Computed values

formula	symmetry	case	functional	result
fresnoite (Ba₂TiSi₂O₈)	-	nitrogen substitutional on oxygen, Wyck. 2b, frac. coords. 0.5 0 0.37	r²SCAN with HSE06 band edges	emission width at 300 K (electron capture at charge 0) 0.74 eV
La₂IrPd₃Ga₄	P4̄m2	(001) surface, Ga termination above IrPd and, on the other side, La termination above Pd	r²SCAN	mean surface energy 1.35 J/m²; mean tensile surface stress averaged over directions 1.2 N/m
alpha-FeP₄	-	(131) surface, 7 P termination above 5 P, from the bulk band edges	HSE06	electron affinity 3.77 eV
ordered CdSe₀.₂₅S₀.₇₅	Pmn2₁	selenium self-interstitial	r²SCAN+rVV10 with HSE06 band edges	unpaired electrons (charge +2) 0.00; unpaired electrons (charge +1) 1; unpaired electrons (charge 0) 0.00